DFT-r2SCAN run on Mg2RhSe4 (Imma) finished: share of Se p in the states at the Fermi level = 78 %
DFT-r2SCAN run on trigonal RhGe2Se6 (No. 162) finished: share of Se p in the states at the Fermi level = 82 %